First-principles data

GaIn2P3 [#156], neutral Ga-on-In antisite defect (GaIn) (site 1 of 4), 36-atom host supercell, chemical potentials taken from the elemental phases by PBEsol → defect formation enthalpy ΔHf -0.4 eV
Sn2TiS6 [#164], neutral S-on-Sn antisite defect (SSn), 36-atom host supercell, chemical potentials taken from the elemental phases by LDA (remark: doubtful: it includes the strain energy of another functional's geometry) → defect formation enthalpy ΔHf 2.3 eV
tungstenite (WS2) [#194], neutral S vacancy (VS), supercell size: 24 atoms, chemical potential limit: W-rich by rev-vdW-DF2 → defect formation enthalpy ΔHf 1.9 eV
ordered ZnS0.5Se0.5 [#115], neutral Se vacancy (VSe), +3% biaxial (001) strain, 32-atom supercell, elemental reference states by PBE → defect formation enthalpy ΔHf 3.5 eV
WMoS2Se2 [P-6m2], neutral Mo vacancy, 24-atom cell, from the pure elements by LDA (remark: doubtful: it includes the strain energy of another functional's geometry) → defect formation enthalpy ΔHf 7.0 eV
GeBi3SbTe7 [#156], neutral Te interstitial (Te_i), 36-atom host supercell, chemical potentials taken from the elemental phases by PBEsol (remark: doubtful: it includes the strain energy of another functional's geometry) → defect formation enthalpy ΔHf 1.2 eV
ordered Ge0.5Si0.5O2 [#20], neutral O vacancy (VO) (site 2 of 2), 24-atom host supercell, chemical potentials taken from the elemental phases by SevenNet-0 (machine-learned potential) → defect formation enthalpy ΔHf 4.3 eV
ordered In0.25Ga0.75N [#186], neutral Ga interstitial (Ga_i), 48-atom host supercell, chemical potentials taken from the elemental phases by r2SCAN+rVV10 (remark: doubtful: it includes the strain energy of another functional's geometry) → defect formation enthalpy ΔHf 6.8 eV
Cd2NF [#166], neutral Cd vacancy (VCd), 28-atom host supercell, chemical potentials taken from the elemental phases by PBEsol → defect formation enthalpy ΔHf 1.3 eV
SnPb4S2Se3 [#12], neutral Pb vacancy (VPb) (site 2 of 2), 30-atom host supercell, chemical potentials taken from the elemental phases by PW91 (remark: doubtful: it includes the strain energy of another functional's geometry) → defect formation enthalpy ΔHf 2.2 eV
WMo2ReS8 [Pmm2], neutral W-on-Mo antisite (site 2 of 2), 24-atom cell, from the pure elements by LDA (remark: doubtful: it includes the strain energy of another functional's geometry) → defect formation enthalpy ΔHf 0.1 eV
Pt3S2Se4 [#156], neutral Pt vacancy (VPt) (site 2 of 3), 36-atom host supercell, chemical potentials taken from the elemental phases by LDA (remark: doubtful: it includes the strain energy of another functional's geometry) → defect formation enthalpy ΔHf 2.9 eV
GaIn2As2Sb [#164], neutral Sb vacancy (VSb), (0001) biaxial strain ε = -0.8% (indexed on the ordered crystal's axes), 24 atoms per cell, elemental reference states by r²SCAN (remark: doubtful: it includes the strain energy of another functional's geometry) → defect formation enthalpy ΔHf 0.1 eV
ordered Zr0.5Ti0.5SSe [#156], neutral S vacancy (VS) (next to 3 Zr), -3% biaxial (0001) strain, 24-atom supercell, elemental reference states by PBE+D3(BJ) → defect formation enthalpy ΔHf 3.4 eV
Ni6In2BiSb [P2], neutral In vacancy (site 1 of 2), 30-atom cell, from the pure elements by PET-OMat-S (machine-learned potential) → defect formation enthalpy ΔHf 2.4 eV
Si7C3 [#8], neutral Si vacancy (VSi) (site 7 of 7), supercell size: 30 atoms, chemical potential limit: Si-rich by PBE+D3 (remark: doubtful: it includes the strain energy of another functional's geometry) → defect formation enthalpy ΔHf -0.9 eV
Hf4SnGeSi2O16 [P-4m2], neutral O vacancy (site 1 of 4), 24-atom cell, from the pure elements by PBEsol (remark: doubtful: it includes the strain energy of another functional's geometry) → defect formation enthalpy ΔHf 5.6 eV
Cu3LiO2 [#166], neutral O interstitial (O_i), 24-atom host supercell, chemical potentials taken from the elemental phases by MACE-MPA-0+D3(BJ) (machine-learned potential) → defect formation enthalpy ΔHf -0.3 eV
PdPtSe2S2 [#2], neutral Se-on-Pt antisite defect (SePt) (site 2 of 2), 24-atom host supercell, chemical potentials taken from the elemental phases by PBEsol (remark: doubtful: it includes the strain energy of another functional's geometry) → defect formation enthalpy ΔHf 1.4 eV
YSc4N5 [#12], neutral Sc vacancy (VSc) (site 2 of 2), 50-atom host supercell, chemical potentials taken from the elemental phases by MACE-MPA-0 (machine-learned potential) → defect formation enthalpy ΔHf 7.5 eV
tetragonal TiSrO3, neutral O vacancy (VO) (6-fold site), 40-atom host supercell, chemical potentials taken from the elemental phases by SevenNet-l3i5+D3(BJ) (machine-learned potential) → defect formation enthalpy ΔHf 5.1 eV
Li2TiWO6 [R3], neutral Li-on-Ti antisite, 40-atom cell, from the pure elements by PBE → defect formation enthalpy ΔHf 9.7 eV
GaAl7 [Cmmm], neutral Ga vacancy, 32-atom cell, Ga-rich by LDA (remark: doubtful: it includes the strain energy of another functional's geometry) → defect formation enthalpy ΔHf 0.6 eV
Zn4ZrP2As2 [P4/mmm], neutral Zn-on-Zr antisite, 36-atom cell, from the pure elements by PBE → defect formation enthalpy ΔHf 3.3 eV
AlIn2Sc3N6 [#99], neutral Sc vacancy (VSc) (site 2 of 3), 48-atom host supercell, chemical potentials taken from the elemental phases by r²SCAN → defect formation enthalpy ΔHf 8.9 eV
ordered YTe0.5Se0.5 [#166], neutral Te vacancy (VTe), 28-atom host supercell, chemical potentials taken from the elemental phases by PBE (remark: doubtful: it includes the strain energy of another functional's geometry) → defect formation enthalpy ΔHf 3.1 eV
rock-salt YN [#225], neutral Li interstitial (Li_i), supercell size: 32 atoms, chemical potential limit: Y-rich by LDA (remark: doubtful: it includes the strain energy of another functional's geometry) → defect formation enthalpy ΔHf 1.5 eV
ordered Hf0.5Zr0.5SnS2Se2 [#156], neutral Se vacancy (VSe) (site 3 of 4), 36-atom host supercell, chemical potentials taken from the elemental phases by MACE-MPA-0 (machine-learned potential) (remark: doubtful: it includes the strain energy of another functional's geometry) → defect formation enthalpy ΔHf 0.8 eV
vacancy-ordered double perovskite SnCs2I6, neutral I vacancy (VI), 36-atom host supercell, chemical potentials taken from the elemental phases by r²SCAN → defect formation enthalpy ΔHf 0.9 eV
Ta3HfC4 [#221], neutral C vacancy (VC) (next to 2 Hf and 4 Ta), 32-atom host supercell, chemical potentials taken from the elemental phases by r²SCAN → defect formation enthalpy ΔHf 1.0 eV
ordered Sn0.5Ge1.5SiN4 [#160], neutral N vacancy (VN) (next to 2 Ge and 2 Si), 28-atom host supercell, chemical potentials taken from the elemental phases by PBE (remark: doubtful: it includes the strain energy of another functional's geometry) → defect formation enthalpy ΔHf 3.3 eV
ordered Mg0.6Zn0.4O [#12], neutral O vacancy (VO) (next to 3 Mg and 3 Zn), 30-atom host supercell, chemical potentials taken from the elemental phases by PBEsol+D3(BJ) (remark: doubtful: it includes the strain energy of another functional's geometry) → defect formation enthalpy ΔHf 5.6 eV